Calculated properties

Rb$_2$CdCl$_2$Br$_2$ (space group I4/mmm); WC; ΔE$_f$ -1.69 eV atom⁻¹